First-principles data

Q: What does DFT-LDA give for ScInO3 (100) (C2/m) (23.0 Å slab) (remark: doubtful: it includes the strain energy of another functional's geometry)?
A: The surface energy per unit area is 1.2 J/m².

Task: estimate the DFT-LDA result for CdPbSSe (11-20) (R3m) (8.1 Å slab) (remark: doubtful: it includes the strain energy of another functional's geometry).
Answer: surface energy per unit area 0.5 J/m²